## ordered Sc0.25Ga0.5Al0.25N (I-4)
DFT-r2SCAN results
formation energy from the elements: -1.13 eV per atom